willemite-II Si3N4 in I-43d, no. 220 was studied in MACE-MPA-0 (machine-learned potential), where its energy relative to the P31c phase equals 112.8 meV per atom.